{"formula": "magnesium and silicon co-doped AlN, hexagonal BN-like polymorph with planarity enforced, 16.7% and 16.7% of cation sites respectively", "case": "Al32Mg8Si8N48 SQS supercell, one configuration, coherent with wurtzite (0001) at -3% biaxial strain", "xc": "HSE06 on r²SCAN+rVV10 geometries", "remark": "not checked against measurements", "valence band maximum relative to that of the wurtzite film, aligned at the anions [eV]": 0.34, "bottom of the conduction band relative to that in the wurtzite film after aligning at the anion sites [eV]": -0.09}
{"formula": "tetragonal (P42/nmc) Hf0.75Zr0.25O2 with Ca on 6.25% of the cation sites and compensating vacancies on 3.12% of the O sites", "case": "stress-free, one quasi-random Hf23Zr7Ca2O62 cell", "xc": "r²SCAN+rVV10", "remark": "not checked against measurements; the tetragonal cell is distorted, and is tetragonal only on average", "arithmetic mean of the Voigt and Reuss bulk moduli [GPa]": 210, "Hill-averaged shear modulus [GPa]": 84}
{"formula": "amorphous Al2O3 with 7.2 OH per nm²", "case": "P atom (bonded to 3 O and C) of intact adsorbed BuPO3H2, coverage 0.45 per nm²", "xc": "r²SCAN+rVV10", "remark": "one small patch, and a learned potential made the glass; the surface is metastable, as it has a lower form", "d_min(P–O) [Å]": 1.51, "maximum bond distance r_max(P–O) [Å]": 1.59, "phosphorus–carbon bond length [Å]": 1.78, "height h above the top non-H atom of the adsorbate-free slab [Å]": 0.8}
{"formula": "subsurface F_i at the Ni-terminated δ-Ni2Si(100) surface", "case": "b<a<c axes, F at 1.9 atoms per nm², lowest-energy site in the 2.15–4.3 Å depth range", "xc": "r²SCAN+rVV10 on rescaled rev-vdW-DF2 geometries", "remark": "the same calculation in rev-vdW-DF2 missed its lab check on pure metals; metastable, as a structure with a displaced host atom lies lower", "energy with respect to surface-adsorbed F [eV]": 4.49}